## substitutional N on the O site near the amorphous Al2O3/bixbyite In2O3(001) interface, at a depth of 7.2 Å from interface 1 in bixbyite In2O3
r2SCAN meta-GGA results
remark: one site in one model; a metastable level in HSE06; the defect moves or rebonds away from this site; includes a wider rearrangement of the stack; an unsure charge correction; the same calculation in HSE06 missed its lab check
+4/+3 transition level above the VBM of bixbyite In2O3: 0.78 eV